{"formula": "triclinic CaZrTi2O7", "sg": "P-1", "xc": "DD-r2SCANH with spin-orbit coupling", "excess of the least direct gap over the band gap by DD-r2SCANH [eV]": 0.06}
{"formula": "orthorhombic Cu2SiSe2S", "sg": "Cmc2_1", "xc": "r2SCAN, on the structure from B3LYP, of the electrons alone, at long wavelengths", "refractive index in r2SCAN": 2.959, "birefringence in r2SCAN": 0.203}
{"formula": "MgHg4Te5", "sg": "I-4", "xc": "r2SCAN", "density [g/cm³]": 6.92, "energy above competing phases [meV/atom]": 10, "cohesive energy [eV/atom]": 1.85}
{"formula": "orthorhombic bismuth vanadium tetraoxide", "sg": "Pbcn", "xc": "r2SCAN+rVV10", "shear modulus [GPa]": 40, "Young's modulus [GPa]": 106}
{"formula": "GeO2", "sg": "Pa-3", "experimental value": "GeO2 (amorphous): bulk modulus = 24 GPa (adiabatic)", "xc": "r2SCAN+rVV10", "bulk modulus [GPa]": 287}
{"formula": "orthorhombic Gd2Au3In5", "sg": "Cmc2_1", "xc": "r2SCAN, with independent particles", "film's extinction coefficient k at 193 nm": 1.79, "film's refractive index n at 193 nm": 1.05, "thickness for an optical density of 3 at 193 nm [nm]": 63}
{"formula": "monoclinic Mo2SeS3", "sg": "P2_1/m", "case": "temperature: 300", "xc": "Boltzmann equation in r2SCAN+rVV10", "mean lattice thermal conductivity in r2SCAN with dispersion forces at 300 K [W/(m K)]": 40.62, "lattice thermal conductivity in its worst direction at 300 K by the Boltzmann equation in r2SCAN [W/(m K)]": 2.62, "ratio of the best direction's lattice thermal conductivity to the worst's at 300 K by the Boltzmann equation in r2SCAN": 25.93, "mean width of the phonons, as a share of their frequency, at 300 K by the Boltzmann equation in r2SCAN [%]": 0.22, "share of the lattice thermal conductivity that is tunnelling between modes at 300 K by the Boltzmann equation in r2SCAN [%]": 0.10}
{"formula": "K3Se2S", "sg": "P-62m", "xc": "strained cells' stresses (r2SCAN)", "longitudinal modulus, as AMSET was given it [GPa]": 32}